First-principles data

When Hf2CPo (P63/mmc) is calculated with r2SCAN, the mean atomic volume is 18.4 Å³ per atom.